Simulation summary

Task: estimate the DFT (PBEsol) result for Ta<sub>4</sub>O (I4/mmm, tetragonal).
Answer: bulk modulus B<sub>0</sub> 237 GPa

Q: What does DFT (r2SCAN) give for Ba<sub>3</sub>Nb<sub>2</sub>O<sub>7</sub> (I4/mmm, tetragonal)?
A: The bulk modulus B<sub>0</sub> is 142 GPa.

Task: estimate the DFT (r2SCAN) result for ThBeSbN (P4/nmm, tetragonal).
Answer: bulk modulus B<sub>0</sub> 78 GPa

Q: What does r2SCAN+rVV10 give for Tl<sub>4</sub>Ge<sub>8</sub>S<sub>3</sub> (R-3m, rhombohedral)?
A: The bulk modulus B<sub>0</sub> is 36 GPa.

Task: estimate the DFT (r2SCAN) result for Pb<sub>2</sub>Ga<sub>4</sub>SiO<sub>10</sub> (Fdd2, orthorhombic).
Answer: bulk modulus B<sub>0</sub> 24 GPa

Task: estimate the DFT (PBEsol) result for Ti2Fe2Ir2ZnSi (R-3m).
Answer: bulk modulus B<sub>0</sub> 246 GPa

Task: estimate the DFT (r2SCAN) result for OsTc<sub>7</sub>N<sub>4</sub> (P-3m1, trigonal).
Answer: bulk modulus B<sub>0</sub> 372 GPa

Task: estimate the DFT (r2SCAN) result for YRh(BO<sub>3</sub>)<sub>2</sub> (R-3, rhombohedral).
Answer: bulk modulus B<sub>0</sub> 181 GPa